Crystal  Space group  Case  Theory  Result
Au3BaSi  #11  -  r²SCAN  near-Fermi-level density of states (DOS, window half-width ≈ 0.4 eV) 0.359 states/eV per atom
GeSiZr3  #12  tin substitutional on silicon, 1 in every 6 substituted  GGA-PBEsol  near-Fermi-level density of states (DOS, window half-width ≈ 0.4 eV) 0.702 states/eV per atom
C15 Al2Sc  #227  yttrium substitutional on scandium, 1 in every 8 substituted  GGA-PBEsol  near-Fermi-level density of states (DOS, window half-width ≈ 0.4 eV) 0.552 states/eV per atom
B6MgSc2  #191  -  GGA-PBEsol  near-Fermi-level density of states (DOS, window half-width ≈ 0.4 eV) 0.241 states/eV per atom; Hill-averaged shear modulus GH 179.6 GPa; isotropic Young's modulus in the Voigt–Reuss–Hill (VRH) scheme 406.4 GPa; C11 487.4 GPa; C12 60.76 GPa; C13 51.35 GPa